{"compound": "SrCaHf2Sb4", "space_group": "P2/m", "method": "HSE06", "remark": "doubtful: it includes the strain energy of another functional's geometry", "energy relative to the composition-weighted average of CaHfSb₂ and SrHfSb₂ in their R3̄m forms [meV/atom]": 5.334}